DFT results

PBEsol+DMFT gives NbV2B6 (P6/mmm, hexagonal) a largest local d moment surviving at long times in the paramagnet of 0.233 μB, a largest unscreened (instantaneous) d-shell local moment of 1.796 μB and an effective mass enhancement of 1.215.

PBEsol+DMFT predicts that L12 Ni3Co (Pm-3m) has a largest local d moment surviving at long times in the paramagnet of 1.416 μB, a largest unscreened (instantaneous) d-shell local moment of 1.796 μB and an effective mass enhancement of 3.157.

PBEsol+DMFT gives NiSbO2 (C2221, orthorhombic) (+2% axial strain in the [100] direction) a largest local d moment surviving at long times in the paramagnet of 0.920 μB and a largest unscreened (instantaneous) d-shell local moment of 1.045 μB.

PBEsol+DMFT predicts that Cu2MoBr6 (R-3, rhombohedral) (-1.2% (0001) biaxial strain) has a largest local d moment surviving at long times in the paramagnet of 2.100 μB and a largest unscreened (instantaneous) d-shell local moment of 2.586 μB.